{"compound": "4H-carborundum", "system": "C-site Pt, 4H structure, k site of the C sublattice, defect charge +2", "method": "HSE06", "remark": "from a small supercell, whose images affect the defect strongly", "Pt–Si distance to the 3 nearest Si neighbors [angstrom]": 2.25, "radial force constant kr between Pt and each of its 3 nearest Si neighbours [eV/Å²]": 14.1, "interatomic distance r(Pt–Si) to the 4th closest Si atom [angstrom]": 2.34, "Pt–Si stretching force constant for the 4th nearest Si atom [eV/Å²]": 9.5}